Computed values

Crystal & Space group & System & Method & Remark & Result \\
\hline
Ti2AlN & P63/mmc & B trapped at a vacancy of N, B next to 6 Ti, including the vacancy's formation, B taken from α-rhombohedral B, removed N referred to the pure element & r2SCAN+rVV10 on rescaled r2SCAN geometries & not checked against measurements & solution energy without ZPE correction 3.13 eV \\
amorphous 3:2:1 indium-gallium-zinc oxide & - & O atom (neighbours Ga at 1.83 Å (which has 4 O), Zn at 2.00 Å (5 O), In at 2.38 Å (6 O), In at 2.38 Å (5 O); 2.33 Å from the defect) at an O vacancy (charge +2; the missing O was bonded to 1 In, 1 Ga and 2 Zn; nearest metals Ga at 2.3 Å, Zn at 2.3 Å, Zn at 2.5 Å, In at 2.6 Å and Zn at 3.1 Å), convolved with a 1 eV broadening function, energies calibrated on the observed peak of ZnO & r2SCAN with a full core hole & not checked against measurements; a learned potential made the glass & σ_peak (O K-edge absorption, 1st of 2 peaks) 1.22 Mb; maximum cross-section σ_max of O K-edge absorption peak 2 of 2 0.40 Mb \\
bare TiO₂(110) in the rutile structure & - & ordered monolayer of the carboxylic acid C9H18O2 (R-COOH → RCOO* + H*, R = octyl, H* on a surface anion) & rev-vdW-DF2 & not checked against measurements; sensitive to the slab's thickness; a small difference, which magnifies errors & ΔE_rxn per additional molecule for a coverage change from 2.61 to 3.49 nm⁻² (exothermic if negative) -2.1 eV \\
aluminum nitride (AlN) & - & Y(Al)-Hf(Al) associate, charge 0, spin 1/2, about C1 symmetry, nucleus: Al with 4 N at 1.88 to 1.89 Å, 5.31 Å from the atom with the most spin & PBEsol on HSE06 geometries & the isotropic part lacks core polarization & isotropic hyperfine parameter a for ²⁷Al 26.9 MHz; ²⁷Al dipolar hyperfine coupling b (A_∥ = a_iso + 2b) 0.88 MHz \\
hydrogen interstitial defect in a-In-Mg-O, In/Mg = 5/1 & - & sample #3 (145 atoms), Fermi level at the CBM, relative to ½H₂ & HSE06 (relaxed in HSE06) & a learned potential made the glass; not checked against measurements & formation energy at the most stable site in charge state +1 -1.40 eV; formation energy at the energetically preferred site for net charge -1, taking only the hydride form for the -1 state 1.18 eV \\
amorphous InGaZnO₄ with 6.9 OH groups/nm² & - & Cl atom (in AlCl; bonded to Al; accepting an H bond from O) of the adsorbed product of the step O-H* + O-AlCl2* → (O)2AlCl* + HCl (earlier: AlCl3 monomer binds at O-H and loses Cl as HCl), 0.86 nm⁻² coverage & r2SCAN+rVV10 & one small patch, and a learned potential made the glass; the surface is metastable, as it has a lower form; the product may have lower forms & bond length d(Cl-Al) 2.16 Å; H-to-acceptor distance in the hydrogen bond received from oxygen 2.31 Å; height above the topmost non-hydrogen atom of the adsorbate-free surface 0.9 Å \\
gaseous CrO2(OH)(OtBu) & - & name: (tert-butoxo)(hydroxo)dioxochromium & G0W0@ωB97X-D3(BJ)//ωB97X-D3(BJ) & not checked against measurements & negative of the energy of occupied level 1 relative to vacuum, counted from the highest, degenerate levels grouped 10.8 eV; negative of the energy of occupied level 2 relative to vacuum, counted from the highest, degenerate levels grouped 11.1 eV; negative of the energy of occupied level 3 relative to vacuum, counted from the highest, degenerate levels grouped 11.6 eV; negative of the energy of occupied level 4 relative to vacuum, counted from the highest, degenerate levels grouped 12.2 eV; negative of the energy of occupied level 5 relative to vacuum, counted from the highest, degenerate levels grouped 12.7 eV; negative of the energy of occupied level 6 relative to vacuum, counted from the highest, degenerate levels grouped 13.0 eV \\
the gas-phase protolysis Al(CH3)(OH)2 + H2O → Al(OH)3 + CH4 & - & - & ωB97M-V//ωB97X-D3(BJ) & this method missed its lab check on activation energies & ΔH‡ (298 K, singlet path, vs. separated reactants) -2.7 kJ/mol \\
reaction cyclo[C(CH)CCHCHCH]* → cyclo[CCCHCHCH]* + CH* on Si-terminated ZrSi2(021) (axes c < a < b) & - & - & harmonic transition-state theory on RPBE//rev-vdW-DF2 & a much lower path may exist & log10 k_fwd (s⁻¹) at 200 °C -6.8; log10 k_fwd (s⁻¹) at 300 °C -3.2; log10 k_fwd (s⁻¹) at 400 °C -0.7; base-10 logarithm of the per-site reverse rate constant in s⁻¹ at 300 °C and unit coverages -3.3 \\
alpha-quartz silica & P3₂21 & Naᵢ-Al(Si) associate, charge -1, spin 1/2, about C1 symmetry, nucleus: O with 2 Si at 1.59 to 1.73 Å and 1 Na at 2.43 Å, 1.73 Å from the atom with the most spin & r2SCAN on HSE06 geometries & this charge is never the stable one & ¹⁷O quadrupolar coupling constant C_Q -4.89 MHz; local spin population from Voronoi analysis 0.020 electrons \\
Ga on As's site near the interface of Al2O3 on cation-terminated In0.5Ga0.5As(001) & - & 0.7 Å into the In0.5Ga0.5As from interface 2, the lower cation-terminated (001) face of In0.5Ga0.5As against Al2O3, at a site bonded to 2 Ga + 2 In & r2SCAN & one site in one model; includes a wider rearrangement of the stack; the defect moves or rebonds away from this site; not converged with the cell's size; its depth differs with its charge; the same calculation in HSE06 missed its lab check & Hubbard U of the defect level, U_eff, with q = 0 as the middle charge state 0.69 eV \\
silicon (Si) & - & Siᵢ-As(Si) associate, total magnetic moment 1 μB for q = +2 and 0 μB for q = +1, metastable configuration at q = +1 & HISS & one charge is never the lowest (negative U); it has rearranged away from the named sites; the pair isn't bound at some charges; such barriers missed their lab check, and real ones can be far lower & non-radiative electron-capture barrier by Marcus theory, starting from charge state +2 0.29 eV; non-radiative hole-capture barrier by Marcus theory, starting from charge state +1 0.08 eV \\
germanium–germanium bond cleavage of Ge(OGeH₃)₃–GeH₃ by HF₂⁻ in water, modelling germanium under its native oxide & - & 3 additional explicit H₂O, etchant at 1 mol L⁻¹, associative reaction path & ωB97M-V/C-PCM//B3LYP-D4 & this method missed its lab check; rough, as its top isn't a saddle; ωB97M-V's barriers for Ge and SiGe are far above those from measured etch rates & maximum Gibbs energy rise from the reactants or any minimum to a later transition state at 25 °C 148.2 kJ/mol; log10 of the Eyring rate constant per bond (s⁻¹) at 25 °C and 1 M etchant -13.2 \\
the aqueous cleavage of the Ti-O bond of TiF3-OSi(OH)3 (a cluster model of a silicate of Ti) by F⁻ & - & 3 further explicit waters, etchant at 1 mol/L, a path on which the metal first binds the new group & ωB97M-V/SMD//B3LYP-D4 & this method missed its lab check; the metal has fewer neighbors than in many solids, so may react far more easily than its film; the metal may hold too few waters; ωB97M-V's barriers on metals are below measured ones; forms with a further bridge, which can be much lower, were left out & ΔE‡_elec(gas) contribution to ΔG‡ (25 °C) 84.1 kJ/mol; continuum solvation contribution to the Gibbs energy of activation at 25 °C -33.6 kJ/mol; ΔZPVE term in ΔG‡ (25 °C) -11.7 kJ/mol; thermal enthalpy part of the Gibbs energy barrier at 25 °C -0.4 kJ/mol; entropic barrier −TΔS‡ at 25 °C -0.1 kJ/mol \\
magnesium oxide (MgO) & - & Ga(Mg) defect, charge 0, spin 1/2, about Oh symmetry, nucleus: O with 5 Mg at 2.06 to 2.11 Å and 1 Ga at 2.19 Å, 2.19 Å from the atom with the most spin, mean of 6 alike & r2SCAN on HSE06 geometries & this charge is never the stable one & ¹⁷O quadrupolar coupling constant C_Q -1.23 MHz; local spin population from Voronoi analysis 0.074 electrons \\
the reaction Cu(CH3CH(CH2)CH3)* → Cu(CH3C(CH2)CH3)* + H* on Al/Cu-terminated θ-CuAl2(101) & - & - & optB88-vdW//rev-vdW-DF2 & this method puts whole depositions too far uphill; a bond is so stretched that an adsorbate may be little more than its pieces & reaction energy at infinite separation of the adsorbed species 0.13 eV \\